r2SCAN+rVV10 run on LiBi₄S₇ [Cm] finished: magnetization M = 0.00 μ_B/atom
DFT-r2SCAN run on Sr₂B₅O₉(OH)·H₂O [P1] finished: magnetization M = 0.00 μ_B/atom
DFT-r2SCAN run on Sc₃Ni₆Al₂ [Im3̄m] finished: magnetization M = 0.00 μ_B/atom
DFT-r2SCAN run on KTi₃TaSi₆As₂ [Amm2] finished: magnetization M = 0.00 μ_B/atom
DFT-r2SCAN run on LiCo₃GeO₈ [R3̄m] (remark: the magnetic order is undecided) finished: magnetization M = 0.15 μ_B/atom
DFT-r2SCAN run on BaPd₃Cu₂ [P6/mmm] finished: magnetization M = 0.00 μ_B/atom
r2SCAN+rVV10 run on SnSi₂S₆ [Fdd2] finished: magnetization M = 0.00 μ_B/atom
r2SCAN+rVV10 run on SrRhZn [P4/nmm] finished: magnetization M = 0.00 μ_B/atom
DFT-r2SCAN run on La₁₆TbIr₁₅O₄₈ [P1̄] (remark: 4f moments left out) finished: magnetization M = 0.00 μ_B/atom
DFT-HSE06 run on KHf₃V₈O₂₄ [P1] finished: magnetization M = 0.14 μ_B/atom
DFT-r2SCAN run on TiTa₂Au₂C₂ [R3̄m] finished: magnetization M = 0.00 μ_B/atom
DFT-r2SCAN run on GdAg₇GaV₇F₄₈ [Cm] (remark: the magnetic order is undecided) finished: magnetization M = 0.11 μ_B/atom
DFT-r2SCAN run on Nd₂Si₂O₇ [P4₁2₁2] (remark: 4f moments left out) finished: magnetization M = 0.00 μ_B/atom
r2SCAN+U run on V₅W₃O₂₀ [P1] (remark: the magnetic order is undecided) finished: magnetization M = 0.11 μ_B/atom
DFT-r2SCAN run on Be₂Sn₃Se₃S₃Cl₄ [P2/m] finished: magnetization M = 0.00 μ_B/atom
DFT-r2SCAN run on Ta₄P [I422] finished: magnetization M = 0.00 μ_B/atom
DFT-r2SCAN run on SrThCu₂Ge₂N₂ [P4mm] finished: magnetization M = 0.00 μ_B/atom
DFT-r2SCAN run on double perovskite Sr₂CaIrO₆ finished: magnetization M = 0.00 μ_B/atom
DFT-r2SCAN run on Be₂₄C₉N₄ [I4/mmm] finished: magnetization M = 0.00 μ_B/atom
r2SCAN+rVV10 run on NiAs-type ScTe [P63/mmc] finished: magnetization M = 0.00 μ_B/atom
r2SCAN+rVV10 run on SrCdS₂ [R3̄m] finished: magnetization M = 0.00 μ_B/atom
DFT-r2SCAN run on NaSc₂Nb₄Co [P4/nmm] finished: magnetization M = 0.00 μ_B/atom
DFT-r2SCAN run on BiSbSiO₅ [P2₁] finished: magnetization M = 0.00 μ_B/atom
DFT-PBEsol run on AgHg [P4/nmm] finished: magnetization M = 0.00 μ_B/atom
DFT-r2SCAN run on Co₁₅Pt₅Cu₃Ga [P3̄m1] (remark: the magnetic order is undecided) finished: magnetization M = 1.25 μ_B/atom
DFT-r2SCAN run on Mn₂As [R3̄m] finished: magnetization M = 0.00 μ_B/atom
DFT-r2SCAN run on BaHf(BO3)2 [R-3] finished: magnetization M = 0.00 μ_B/atom
r2SCAN+U run on YCu3O6 [I41/a] finished: magnetization M = 0.00 μ_B/atom
DFT-r2SCAN run on K₂NaTlCa₄Re₄O₂₀ [Pmma] finished: magnetization M = 0.00 μ_B/atom
DFT-r2SCAN run on Pd₁₅B₂ [P3] (remark: the magnetic order is undecided) finished: magnetization M = 0.11 μ_B/atom
DFT-r2SCAN run on Ni₂CuAl [P4/mmm] finished: magnetization M = 0.00 μ_B/atom
DFT-r2SCAN run on α-B [R3̄m] finished: magnetization M = 0.00 μ_B/atom